The reaction C4H11O3Si* + H* → C4H10 + H2O3Si* at a full inhibitor layer of butyltrihydroxysilane (bound by Si(nBu)(OH)3 + OH* → SiC4H11O3* + H2O; 4.2 per nm²) on OH-terminated amorphous HfO2 (6.7 OH nm⁻²) (1.19 nm² periodic slab model) was studied in optB88-vdW//r²SCAN+rVV10 (remark: r2SCAN+rVV10 missed its lab check on layers' densities and losses; one patch of a glass that a learned potential made; other bonds change too), where its reaction energy (to the adsorbed products) equals 0.09 eV, its reaction energy (to the separated products) equals 0.50 eV and its desorption energy of the gaseous product equals 0.42 eV.
The reaction O-H* + Ru(cymene)(chd) → O-Ru(cymene)(chd·H)* (Ru(cymene)(chd) = (1,3-cyclohexadiene)(p-cymene)ruthenium) on TiN(111) covered by a complete O layer continuing the N sublattice, with H on one third of the O atoms (0.93 nm² periodic slab model) was studied in rev-vdW-DF2//r²SCAN+rVV10 (remark: not checked against measurements), where its reaction energy (from the separated reactants to the adsorbed products) equals -0.51 eV.